SevenNet-0 (machine-learned potential) gives AlGa₂LuO₆ in No. 146 an isotropic shear modulus μ (Hill approximation) of 75.21 GPa, a Hill-averaged Young's modulus of 197.5 GPa, a C11 of 317.9 GPa, a C12 of 154.7 GPa, a C13 of 101.2 GPa and a C33 of 258.3 GPa.
GFN1-xTB (tight binding) predicts that TiWS3Se in P3m1 has an isotropic shear modulus μ (Hill approximation) of 22.36 GPa, a Hill-averaged Young's modulus of 59.18 GPa, a C11 of 149.9 GPa, a C12 of 43.06 GPa, a C13 of 18.27 GPa and a C33 of 77.99 GPa.
MACE-MPA-0 (machine-learned potential) gives C₄GePb₄Sn in No. 44 an isotropic shear modulus μ (Hill approximation) of 13.31 GPa and a Hill-averaged Young's modulus of 37.63 GPa.
MACE-MPA-0 (machine-learned potential) predicts that Ag₂NbO₆Ta in No. 146 has an isotropic shear modulus μ (Hill approximation) of 39.15 GPa, a Hill-averaged Young's modulus of 106.2 GPa, a C11 of 201.9 GPa, a C12 of 103.2 GPa, a C13 of 82.68 GPa and a C33 of 176.9 GPa.